With transition-state theory on ωB97M-V//r2SCAN+rVV10, we obtain for the reaction C2H5S2* + H* → ethanedithiol at a full inhibitor layer of 1,2-ethanedithiol (bound by ethanedithiol + OH* → C2H5S2* + H2O; 2.7 per nm²) on amorphous Al2O3 with 7.2 OH/nm² (1.11 nm² of surface per supercell) (remark: r2SCAN+rVV10 missed its lab check on layers' densities and losses; one patch of a glass that a learned potential made; the reference surface relaxed to a lower form; the slab has a lower form) a Arrhenius activation energy of the forward reaction (250 °C) of 0.35 eV, a log10 of the rate constant of the forward reaction in s⁻¹ (250 °C) of 9.8, a log10 of the reverse rate constant in s⁻¹ (250 °C) of 9.0, a Arrhenius activation energy of desorption of the gaseous product (250 °C) of 1.06 eV and a log10 of the rate constant of desorption of the gaseous product in s⁻¹ (250 °C) of 7.4.